DFT results

formula & symmetry & case & theory & remark & result \\
\hline
Ru2CuAl3 & No. 129 & neutral interstitial B atom (B_i), 24-atom cell & r2SCAN+SOC & - & N(E) within ~0.4 eV of E_F 0.338 states/eV per atom \\
In4HgSeTe2 & No. 10 & neutral In monovacancy (V_In) (next to 1 Hg, 2 Se and 3 Te), 32-atom cell & r2SCAN & - & N(E) within ~0.4 eV of E_F 0.350 states/eV per atom \\
TlF3 & No. 62 & (100) face, 8.8 Å film & PBEsol & - & γ_surf 0.73 J/m^2 \\
CuGe2P3 & No. 44 & neutral interstitial O atom (O_i), 30-atom cell, from the pure elements & BEEF-vdW & doubtful: it includes the strain energy of another functional's geometry & energy of formation -0.98 eV \\
Sc5RhPd4 & No. 123 & neutral Sc antisite on the Pd site (Sc_Pd) (14-fold site), 40-atom cell & PBEsol & - & N(E) within ~0.4 eV of E_F 0.767 states/eV per atom \\
Cs2CdNiF6 & No. 225 & - & r2SCAN & not the ground state & a-axis lattice constant 8.633 Å \\
InGaPAs & No. 115 & Sb at the P position (Sb_P) (next to 4 In), 1 in 8 & r2SCAN+D3(BJ)-ATM & - & calculated largest eigenvalue gap in the neighborhood of the Fermi level 0.751 eV; calculated gap between the highest occupied and lowest unoccupied levels 0.751 eV \\
ordered GaP0.5Sb0.5 & - & (010) slab, about 7 Å thick ({11-20} on the underlying hexagonal axes), with B for the outermost Ga & MGGAC & - & N(E) within ~0.2 eV of E_F 0.265 states/eV per atom \\
Mg2HgS3 & No. 43 & (010) face, 18.2 Å film & SCAN+rVV10 & doubtful: it includes the strain energy of another functional's geometry & γ_surf 0.55 J/m^2 \\
Ca3Au4Zn2In2 & No. 164 & neutral In antisite on the Zn site (In_Zn), 33-atom cell, from the pure elements & MACE-MPA-0 (machine-learned potential) & - & energy of formation -0.09 eV \\
Ga5As3Se3 & No. 25 & - & r2SCAN+rVV10 & doubtful: it includes the strain energy of another functional's geometry & E_f -0.54 eV atom⁻¹ \\
Mo2RuTe4 & No. 1 & neutral Te monovacancy (V_Te) (site 3 of 8), 28-atom cell, from the pure elements & PET-OMAD-S (machine-learned potential) & - & energy of formation 1.88 eV \\
TiTaPtAl3 & Amm2 & - & r2SCAN+SOC & - & E_f -0.59 eV atom⁻¹ \\
chalcopyrite AgAlSe2 & - & Zr at the Al position (Zr_Al), 1 in 10 & r2SCAN & - & net spin magnetization integrated over the cell 1 μ_B; highest spin moment of any atom 0.605 μ_B \\
In3Ga4P2As5 & No. 8 & - & LDA & - & V/N 23.7 Å^3/atom \\
Ca6Pt5Au & No. 71 & (001) face, 22.0 Å film & MACE-MPA-0 (machine-learned potential) & - & γ_surf 0.75 J/m^2 \\